Simulation summary

crystal & space group & case & functional & result \\
\hline
Au$_{2}$F$_{6}$O$_{2}$ & P$\bar{1}$, no. 2 & - & r2SCAN meta-GGA & net magnetic moment μ 0.00 Bohr magnetons per atom \\
NbSn & Immm, no. 71 & no spin & r2SCAN meta-GGA & mean atomic volume 20.5 Å³ per atom \\
Be4BP & R-3m & - & r2SCAN meta-GGA & density 2.23 g/cm^3; cohesive energy 4.26 eV/atom; electronic density of states at the Fermi level N(E$_{F}$) 0.031 per eV per atom \\
CaHfO & Pmmn & - & r2SCAN meta-GGA & heat of formation -2.11 eV/atom \\